Computed values

r2SCAN+U gives Ta6Fe2Ba3O21 in C2/c a closest Ta–O contact distance of 1.85 Å, a closest Fe–O contact distance of 1.93 Å and a closest Ba–O contact distance of 2.75 Å.
r²SCAN gives Ga2BaO4 in P6_3 a B0 of 80 GPa.
r2SCAN+U predicts that Cs2RbNp2O7 in P-1 has a distance to the convex hull of 34 meV per atom and a volumetric mass density of 6.91 g/cm3.
r2SCAN+rVV10 gives C12H11N5O2S in Pc an electron density-of-states effective mass of 6.3 mₑ, a 300 K effective density of conduction-band states NC of 3.9e+20 cm^-3, an energy of the next conduction band above the lowest one of 0.00 eV, an effective mass of holes of 4.2 mₑ, a mdh* of 3.5 mₑ and a VB effective density of states at 300 K of 1.7e+20 cm^-3.
r²SCAN predicts that CuLi3F7 in Cm has a cell volume per atom of 11 A^3/atom.
r²SCAN predicts that Y6SnP3S2 in C2/m has an elastic stiffness constant C11 of 178 GPa, an elastic stiffness constant C12 of 33.0 GPa, an elastic stiffness constant C13 of 33.5 GPa, an elastic stiffness constant C22 of 141 GPa, an elastic stiffness constant C23 of 73.9 GPa and an elastic stiffness constant C33 of 144 GPa.
r²SCAN gives RuScP in Pnma a real dielectric function ε1(633 nm) of 8.2 and an imaginary part of the relative permittivity at 633 nm of 20.
r²SCAN gives Sn3Pd3Mg in R-3 a closest Pd–Sn contact distance of 2.68 Å and a closest Mg–Pd contact distance of 2.72 Å.